Task: estimate the r2SCAN+rVV10 result for ClF$_3$ over fluorinated m-HfO$_2$(001) (7.6 F_br per nm²) (adsorbed as the whole molecule, 0.95 per square nanometre) (remark: one of several forms of this termination; the surface is metastable, as it has a lower form; at best metastable, as a reacted form is lower in r2SCAN+rVV10).
Answer: closest bonding distance of adsorbate F to surface Hf 2.24 Å and largest change in Cl–F bond distance upon adsorption 0.141 Å